{"compound": "Al2GaZnAg", "space_group": "I4mm, tetragonal", "method": "PBEsol", "lowest optical phonon at the zone centre (negative if imaginary) [cm⁻¹]": 58.40}
{"compound": "Cu3Au-type Pt3Ti", "system": "-1% uniaxial strain along [111]", "method": "r2SCAN", "lowest optical phonon at the zone centre (negative if imaginary) [cm⁻¹]": 99.25}
{"compound": "HfSeTe", "space_group": "P3m1, trigonal", "system": "at 3 GPa", "method": "rVV10", "lowest optical phonon at the zone centre (negative if imaginary) [cm⁻¹]": 24.21}
{"compound": "ordered Mg0.2Cd0.8Se", "space_group": "R3m, rhombohedral", "system": "+2.4% biaxial strain in the (0001) plane, other dimensions held", "method": "r2SCAN", "lowest optical phonon at the zone centre (negative if imaginary) [cm⁻¹]": 26.48}